Simulation summary

We ran rVV10 on Sn incorporated on the Sb sublattice (site 2 of 3) in Bi1 Ge2 Sb3 Te8 (Cm) (sublattice concentration 1/9) and found that its substitution energy is -0.3 eV.
When Ge incorporated on the Al sublattice in Al1 Ga4 In1 Sb6 (Pm) (sublattice concentration 1/4) is calculated with PBEsol (remark: doubtful), the substitution energy is 0.7 eV.
We ran r2SCAN on Sn substituting for Ir in CuIrS2 (P21/m) (1 in 8) and found that its substitution energy is 0.5 eV.
We ran LDA on Sc incorporated on the In sublattice (site 2 of 4) in Al3 Ga1 In4 N8 (Pm) (sublattice concentration 1/8) (remark: doubtful: it includes the strain energy of another functional's geometry) and found that its substitution energy is -3.6 eV.
When Pb substituting for In (11-fold site) in Sc3Ni2In4 (P-6) (1 in 12) is calculated with rev-vdW-DF2 (remark: doubtful: it includes the strain energy of another functional's geometry), the substitution energy is 0.5 eV.
When Al substituting for Ga in Zr3GaN2 (P63/mmc) (1 in 6) is calculated with r2SCAN, the substitution energy is 0.2 eV.
We ran optB86b-vdW on Pb incorporated on the In sublattice (4-fold site) in Au2 Cu1 In2 Sn1 (P-4m2) (sublattice concentration 1/8) (remark: doubtful: it includes the strain energy of another functional's geometry) and found that its substitution energy is 0.4 eV.
We ran mBEEF on Ga incorporated on the Al sublattice (12-fold site) in Al4 Co1 (I4/mmm) (sublattice concentration 1/36) (remark: doubtful: it includes the strain energy of another functional's geometry) and found that its substitution energy is 0.0 eV.
We ran PBEsol on Bi substituting for Sn in CdSnO3 (Pnma) (1 in 8) and found that its substitution energy is 2.6 eV.
When Nb incorporated on the Ge sublattice in double perovskite MgLa2GeO6 (sublattice concentration 1/4) is calculated with PBEsol, the substitution energy is -1.5 eV.
When Sn incorporated on the Bi sublattice in Bi1 Cs2 I6 In1 (R-3) (sublattice concentration 1/4) is calculated with r2SCAN (remark: doubtful), the substitution energy is -0.2 eV.
We ran MACE-MPA-0 (machine-learned potential) on Fe substituting for Si in A15 Mo3Si (Pm-3n) (1 in 8) and found that its substitution energy is 1.5 eV.
When Br incorporated on the Te sublattice (site 3 of 3) in Mg1 Te3 Zn2 (Cc) (sublattice concentration 1/18) is calculated with PBEsol, the substitution energy is 0.8 eV.
We ran r2SCAN on Si incorporated on the C sublattice (4-fold site) in Al6 C3 N2 (R-3m) (sublattice concentration 1/12) and found that its substitution energy is 5.1 eV.
When Ta incorporated on the Bi sublattice in rhombohedral BiFeO3 (sublattice concentration 1/8) is calculated with r2SCAN (remark: doubtful), the substitution energy is -3.0 eV.
When Co incorporated on the vanadium sublattice in C15 TaV2 (Fd-3m) (sublattice concentration 1/16) is calculated with PET-OMat-S (machine-learned potential), the substitution energy is -0.7 eV.
When Al substituting for In in PdZnIn4 (P4/mmm) (1 in 16) is calculated with HSE06 (remark: doubtful: it includes the strain energy of another functional's geometry), the substitution energy is 0.1 eV.
We ran HSE06+D3(BJ) on Cl incorporated on the Te sublattice in Nb1 Se2 Te2 Zr1 (P2/m) (sublattice concentration 1/8) and found that its substitution energy is -1.4 eV.
When La incorporated on the Ba sublattice in Ba1 Ni3 (P6_3/mmc) (sublattice concentration 1/8) is calculated with PBEsol, the substitution energy is -0.7 eV.
We ran r²SCAN+D3(BJ)-ATM on Ti incorporated on the Y sublattice (site 1 of 3) in In2 N7 Sc2 Y3 (R3m) (sublattice concentration 1/9) and found that its substitution energy is 0.8 eV.
When Co incorporated on the Cr sublattice in B4 Cr1 Ta1 (P6/mmm) (sublattice concentration 1/4) is calculated with HSE06 (remark: doubtful), the substitution energy is 0.9 eV.
When Sn incorporated on the Sb sublattice in Br3 Ca3 Sb1 (Pm-3m) (sublattice concentration 1/4) is calculated with LDA (remark: doubtful: it includes the strain energy of another functional's geometry), the substitution energy is 2.2 eV.
We ran HSE06 on Ir incorporated on the Rh sublattice (next to 8 Rh and 4 V) in Ga1 Rh6 V1 (P4/mmm) (sublattice concentration 1/24) (remark: doubtful: it includes the strain energy of another functional's geometry) and found that its substitution energy is -0.1 eV.
We ran PBEsol on Nb incorporated on the Ta sublattice in Mg1 Rh2 Ta1 (P4/mmm) (sublattice concentration 1/8) and found that its substitution energy is 0.0 eV.
We ran SevenNet-l3i5 (machine-learned potential) on Rh incorporated on the Ti sublattice in L12 TiIr3 (sublattice concentration 1/8) and found that its substitution energy is 3.0 eV.
We ran MACE-MPA-0+D3(BJ) (machine-learned potential) on Sr substituting for Ca in rock-salt CaO (Fm-3m) (1 in 27) and found that its substitution energy is 0.8 eV.
We ran vdW-DF-C09 on Ba incorporated on the Rb sublattice in Cs3 Hg2 Rb1 Sn2 (Pm) (sublattice concentration 1/4) (remark: doubtful: it includes the strain energy of another functional's geometry) and found that its substitution energy is -0.4 eV.
When Cd incorporated on the Mg sublattice in Ca2 Cu4 Mg1 (I4/mcm) (sublattice concentration 1/4) is calculated with BEEF-vdW, the substitution energy is 0.1 eV.
We ran PBEsol on Ag incorporated on the Bi sublattice in Bi1 Ga1 Pt5 (P4/mmm) (sublattice concentration 1/4) and found that its substitution energy is 1.0 eV.
When Cd incorporated on the Ag sublattice (site 3 of 3) in Ag5 Zr1 (P4/mmm) (sublattice concentration 1/20) is calculated with HSE06, the substitution energy is -0.2 eV.
When Gd incorporated on the Y sublattice (site 2 of 2) in As5 S1 Y6 (C2/m) (sublattice concentration 1/18) is calculated with r2SCAN, the substitution energy is 0.2 eV.
We ran rev-vdW-DF2 on Ge incorporated on the Si sublattice (next to 5 Si, 4 Ta and 1 W) in Si4 Ta1 W1 (C2/m) (sublattice concentration 1/24) (remark: doubtful: it includes the strain energy of another functional's geometry) and found that its substitution energy is 0.7 eV.